DFT results

According to DFT (r2SCAN), Ga1 Ru3 Sr2 (R-3m, No. 166) (remark: the magnetic order is undecided) has a magnetization M of 0.5 μB/atom.
According to HSEsol, Na2 O1 (Fm-3m, No. 225) has a computed bandgap of 3.5 eV.
According to DFT (r2SCAN), SrCa2Ti2O7 (Cmc21) has a strongest IR peak position of 174 cm^-1, an IR intensity of the strongest mode of 4693 km/mol per formula unit, a volume-normalised total infrared band strength of 131.84 km/mol per Å³, an IR intensity ratio I_max/ΣI of 24 % and a maximum zone-center phonon frequency without the nonanalytic correction of 820 cm^-1.
According to r2SCANh, CaSnSiO5 (C2/c) has an ε∞ of 3.10, a lowest optical phonon frequency ω_opt(Γ) of 23 cm^-1 and a highest optical phonon frequency for q → 0 including the nonanalytic term of 1021 cm^-1.
At the DFT (r2SCAN) level, Al2V4O9 (P-3c1) shows a B0 of 228 GPa.
At the r2SCAN+rVV10, harmonic level, CaAg2SiSe4 (I222) shows a r2SCAN frequency of the softest cell-doubling mode (imaginary shown as negative) of -38 cm^-1, a highest optical phonon frequency at the Gamma point calculated with r2SCAN without LO/TO splitting of 412 cm^-1, a min ω_opt(Γ) (r2SCAN, < 0 if imaginary) of 37 cm^-1, a maximum phonon energy ħω_max (r²SCAN) of 430 cm^-1 and a frequency of the leading phonon instability in r²SCAN (negative, 0 if no mode is unstable) of -38 cm^-1.
At the DFT (r2SCAN) level, Tc3Al2 (P4/nmm) shows a phonon-limited resistivity at 300 K along the most conductive direction (r2SCAN, with any spin-orbit correction) of 15.65 μΩ-cm.
According to Meep, on r2SCAN, C1 N3 Zr6 (R3, No. 146) (gap: HSE06, wavelength: 248, period: 100, width: 30, height: 300) has a WGP transmission T (λ = 248 nm) of 19 %.